Simulation summary

HSE06 hybrid DFT predicts that MnPt2Ni2 (space group C2/m) has a volume of 14 Å³ per atom.
r2SCAN+D3(BJ)-ATM predicts that RbSrCO3F (space group P-6m2) (+2% biaxial strain in the (10-10) plane, other dimensions held) has a lowest optical phonon at the zone centre (negative if imaginary) of 80.80 cm⁻¹, a mean electronic relative permittivity of 2.282 and a long-wavelength refractive index (mean over directions) of 1.511.
r2SCAN meta-GGA predicts that bismuth tetroxide (space group C2/c) (+3% uniaxial strain along [001], other dimensions held) (remark: without LO-TO splitting) has a highest zone-center phonon frequency of 651 cm⁻¹.
r2SCAN+rVV10 predicts that CdI2-type germanium diiodide (+0.75% biaxial strain in the (0001) plane) has a lowest optical phonon at the zone centre (negative if imaginary) of 54.98 cm⁻¹.
HISS predicts that MnAu2Ga (space group Fm-3m) (+2.4% uniaxial strain along [110], other dimensions held) has a density of states within about 0.2 eV of the Fermi level of 0.247 states/eV per atom, a spin polarisation near the Fermi level of -14.30 %, a largest spin moment on one atom of 4.599 μB, an energy relative to the unstrained cell of 3.962 meV/atom and a uniaxial stress, positive in tension of 3.083 GPa.
DFT (PBEsol) predicts that RbKSc2S4 (space group P-6m2) has a bulk modulus of 52 GPa.
r2SCAN meta-GGA gives Sr2Mg3AsP7 (space group Cm) a calculated band gap of 1.2 eV.
r2SCAN meta-GGA gives TaIrPtNi (space group I-4m2) (remark: without LO-TO splitting) a highest zone-center phonon frequency of 209 cm⁻¹.